PBEsol predicts that HgMg4Se2Te3 [R3m] (-0.8% uniaxial strain along [11-20]) has a hole effective mass (harmonic mean over directions) of 0.234 m0, a strain energy per atom of 0.240 meV atom⁻¹ and a uniaxial stress (+ tensile, − compressive) of -0.308 GPa.
PBEsol+DMFT gives LaMn7O12 [Im-3] (at 8 GPa) a maximum long-time d-shell magnetic moment in the paramagnetic phase of 3.948 Bohr magnetons and a largest instantaneous d-electron local moment of 4.027 Bohr magnetons.